compound, symmetry, system, functional, remark, result, experimental value
Sn₂CaO₅, Cmcm, -, SevenNet-l3i5 (machine-learned potential), -, volume 15 Å³ per atom, -
ordered Si₀.₅Ge₀.₅, P6₃/mmc, -, GFN1-xTB (tight binding), -, density of states within about 0.2 eV of the Fermi level 0.500 states/eV per atom; mean Fermi velocity 6.370 10⁵ m/s; energy relative to the Imm2 structure 380.0 meV/atom, -
RbCs₂F₃, I4/mmm, "(110) biaxial strain, ε = +2.4%", PBE, -, static dielectric constant 14, -
Cd₃PbSe₂Te₂, R3m, -, PET-OMat-S (machine-learned potential), without LO-TO splitting, highest zone-center phonon 131 cm⁻¹, -
AlGaNP, Pmm2, -1% [100] uniaxial strain, TPSS, -, density of states at the Fermi level 0.048 states/eV per atom, -
CoAl3, R-3m, -, EAM (force field), doubtful: it relaxed to a cell whose proportions differ from the given one's by over 8%, bulk modulus 86 GPa, -
rock-salt LaP, Fm-3m, "+2.4% biaxial strain in the (001) plane, other dimensions held", RPBE, -, lowest optical phonon at the zone centre (negative if imaginary) 119.7 cm⁻¹, -
Ga₂In₄Sb₃As₃, Cm, -, PET-MAD-S 1.6 (machine-learned potential), -, formation energy -0.3 eV per atom, -
Ga₂PCl, R3̄m, -, PBEsol, -, volume 19 Å³ per atom, -
NbTaAl₂O₈, Cm, "(001) biaxial strain, ε = +2.4%", PBEsol, doubtful, hole mass (harmonic mean over directions) 3.365 m_e, -
ordered Hf₀.₅Ti₀.₅Se₂, Pm, -, PBE, -, density 6.733 g/cm³; mean distance to the nearest neighbour 2.629 Å, -
alpha-MnS, Fm-3m, -, LDA (VWN), not the ground state, magnetic moment 2.2 μB per atom, -
WHf, Pm3̄m, -, MACE-MPA-0 (machine-learned potential), -, energy relative to the P4/mmm structure -167.4 meV/atom, -
NaFe2O3, P-3m1, +0.75% uniaxial strain along [1-100], PBE, not the ground state, magnetic moment 1.5 μB per atom, -
CuInO, Cmme, -, revPBE, -, volume 19 Å³ per atom, -
SnGeO4, I41/a, -, PBEsol, doubtful, static dielectric constant 21, -
NiLiO₆I, P312, -, revPBE, -, calculated smallest direct gap 1.270 eV, -
oP10-iron tetraboride, -, -, PBEsol, -, longest distance from Fe to its first shell of neighbours 2.230 Å, -
AlIn₃Sc₂N₆, Fmmm, -, r2SCAN, -, volume 12 Å³ per atom, -
VTi₂HfO₈, Cmmm, "(010) biaxial strain, ε = +1.6%", LDA, doubtful, energy relative to the unstrained cell 10.08 meV/atom, -
NiCoRu₂, R3̄m, "(112̄0) biaxial strain, ε = -2.4%", PBEsol, -, "density of states within about 0.2 eV of the Fermi level 1.264 states/eV per atom; mean Fermi velocity 3.595 10⁵ m/s; spin polarisation near the Fermi level -1.98 %; largest spin moment on one atom 0.852 μB; energy relative to the unstrained cell 26.38 meV/atom; mean in-plane stress, positive in tension -14.80 GPa", -
hafnium disilicide, Immm, -, r2SCAN, -, density of states within about 0.2 eV of the Fermi level 0.485 states/eV per atom; mean Fermi velocity 6.482 10⁵ m/s; energy relative to the Fddd structure 194.5 meV/atom, -
Ni₅Si₃, Cmmm, -, PBE, -, density of states within about 0.2 eV of the Fermi level 0.444 states/eV per atom; shear modulus (Hill average) 73.55 GPa; Young's modulus (Hill average) 196.7 GPa; Poisson's ratio (Hill average) 0.337; longitudinal speed of sound in a polycrystal 6.500 km/s; transverse speed of sound in a polycrystal 3.221 km/s, Ni5Si3 (phase not stated): Young's modulus 176.58 GPa
Zn₂GeSiN₄, Pc, "(001) biaxial strain, ε = +2.25%", PBE+D3, -, electron effective mass 0.25 electron masses, -